First-principles data

crystal	space group	method	net magnetization [μB per atom]
RhAs2	P21/c	vdW-DF-cx	0.00